First-principles data

- OH-terminated amorphous SiO₂ (4.1 OH nm⁻²), RuO4 adsorbed on a full inhibitor layer of HCOOH (bound by HCOOH + OH* → CHO2* + H2O; 4.1 per nm²), 1.45 nm² cell, gas at 10 Pa: transition-state theory on r2SCAN+rVV10 (remark: not checked against measurements; one patch of a glass that a learned potential made; the slab has a lower form; with estimated vibrations) log10 of the equilibrium fractional coverage by the intact molecule, ignoring reactions (250 °C) -5.2